Calculated properties

* gaseous NiF, name: nickel monofluoride: ωB97X-D3(BJ) Ni–F interatomic distance 1.778 Å